Calculated properties

With DFT-HSE06, we obtain for C15H7NO3S in P-1 a calculated energy gap of 2.46 eV.
Calculations on HfCuCsTe2Se in P21/m with r2SCAN+rVV10 yield a cesium electric field gradient (Vzz) of -7.32 ×10²¹ V/m², a quadrupole asymmetry parameter for cesium of 0.60, an abs(CQ) for Cs of 0.607 MHz, a highest-frequency Cs NQR line of 0.125 MHz, a copper electric field gradient (Vzz) of 1.98 ×10²¹ V/m² and a quadrupole asymmetry parameter for copper of 0.06.